Simulation summary

PBEsol predicts that α-BaO$_8$P$_2$Sn (ε_[001] = +0.8%, uniaxial) (remark: doubtful) has a hole mass (harmonic mean over directions) of 2.288 m_e. PBEsol gives F$_4$KY (No. 166) (remark: doubtful) a hole mass (harmonic mean over directions) of 4.180 m_e. PBEsol gives K2AgAlCl6 (Fm-3m) (+0.8% biaxial strain in the (001) plane) (remark: doubtful) a hole mass (harmonic mean over directions) of 0.976 m_e. rev-vdW-DF2 gives GeMgTe$_3$ (No. 6) (remark: doubtful: the gap is so narrow that the bands may be inverted) a hole mass (harmonic mean over directions) of 0.474 m_e. PBE predicts that Br$_6$CaLaNa (No. 149) has a hole mass (harmonic mean over directions) of 1.232 m_e, a shear modulus (Hill average) of 8.81 GPa, a Young's modulus (Hill average) of 23.08 GPa, an elastic constant C11 of 30.63 GPa and an elastic constant C12 of 15.34 GPa. PBE predicts that BaMg$_4$Sb$_4$Sr (No. 164) has a hole mass (harmonic mean over directions) of 0.222 m_e. PBE gives Cd$_6$S$_5$Se (No. 156) a hole mass (harmonic mean over directions) of 0.376 m_e. WC gives Cl$_6$CsKSn (No. 216) (-2.4% strain along [001], no Poisson relaxation) (remark: doubtful) a hole mass (harmonic mean over directions) of 1.755 m_e. rev-vdW-DF2 gives Cl$_2$Mn (No. 12) (ε$_{biax}$ = -3% in the (001) plane, all other strains zero) (remark: doubtful) a hole mass (harmonic mean over directions) of 1.566 m_e. PBEsol predicts that BaSrZr2O6 (Pmm2) (remark: doubtful) has a hole mass (harmonic mean over directions) of 1.396 m_e. PBE+D3(BJ) predicts that Ga$_3$Se$_2$Te (No. 8) (-2.4% equibiaxial strain in (001)) has a hole mass (harmonic mean over directions) of 0.156 m_e, an energy relative to the unstrained cell of 7.316 meV/atom and a mean in-plane stress, positive in tension of -1.838 GPa. AM05 predicts that O$_2$Ti(B) has a hole mass (harmonic mean over directions) of 3.663 m_e. Experimentally, TiO2 (anatase, I41/amd) has a hole mass of 0.8 m_e (298 K).